DFT results

| formula | symmetry | method | density of states within about 0.4 eV of the Fermi energy [states/eV per atom] |
|---|---|---|---|
| ordered Si1.5Ge0.5C | C222, #21 | DFT (r2SCAN) | 0.072 |